Simulation summary

| crystal | symmetry | method | result |
|---|---|---|---|
| Na3 S8 Sc3 Ti1 | R$\bar{3}$m, No. 166 | r²SCAN | formation energy per atom -1.90 eV atom⁻¹ |
| C7H3OClF2 | P-1 | r²SCAN+rVV10 | second-order elastic constant C$_{45}$ 0.0 GPa; second-order elastic constant C$_{46}$ 0.1 GPa; second-order elastic constant C$_{56}$ -1.8 GPa |
| YTi2Ge2 | I4/mmm | r²SCAN | N(E$_{F}$) 0.32 per eV per atom |
| NH$_{4}$La(C$_{2}$O$_{4}$)$_{2}$ | P2$_{1}$/c, No. 14 | r²SCAN+rVV10 | avg. Bader vol. (N) 15.3 Å^3; avg. Bader vol. (H) 2.6 Å^3; avg. Bader vol. (La) 17.4 Å^3; avg. Bader vol. (C) 5.0 Å^3; avg. Bader vol. (O) 15.6 Å^3 |